Computed values

Ta_4/TiO2(110) (rutile, clean surface), most stable of the structures adsorbed flat by r2SCAN+rVV10 (remark: depends on the slab's thickness) -> shortest Ta-Ta distance in the cluster 2.71 Å, shortest bond length to surface O 2.01 Å, Q_Bader of the cluster 3.70 e, cluster-projected net spin moment, Hirshfeld scheme 1.6 Bohr magnetons, adhesion energy of the cluster to the support, without cluster relaxation energy (positive = attractive) 16.28 eV